First-principles data

[DFT-r2SCAN] HfTaAl6 (space group P4/mmm): volume = 16 Å³ per atom
[DFT-r2SCAN] aluminum diboride (space group I4_1/amd): spin polarisation of the current, negative for the minority spin = 0.00 %, lowest plasma frequency of any direction = 7.06 eV, highest plasma frequency of any direction = 8.22 eV, resistivity times mean free path = 9.9 10⁻¹⁶ Ω m², resistivity times mean free path, along the best axis = 8.9 10⁻¹⁶ Ω m², resistivity times mean free path, along the worst axis = 12.5 10⁻¹⁶ Ω m²
[r2SCAN+rVV10] KPrSnTe3(0001) (space group P3m1): surface energy = 0.4 J/m²
[AMSET without the carriers' screening of phonons (r2SCAN's bands fitted to HSE06's, with spin-orbit coupling)] Zn2AuGaTe4 (space group I-42m), temperature: 600, bands: hse06, carriers: holes, doping: 19: mobility of holes at 600 K by AMSET = 56 cm²/(V s), mobility of holes at 600 K by AMSET along the second-best axis = 55 cm²/(V s), share of polar phonons in the pure crystal's scattering of holes at 600 K = 92 %, rate at which polar phonons scatter holes in the pure crystal at 600 K = 59.8 per ps, mobility with 10¹⁹ holes per cm³ at 600 K by AMSET = 46 cm²/(V s), conductivity with 10¹⁹ holes per cm³ at 600 K by AMSET = 74 S/cm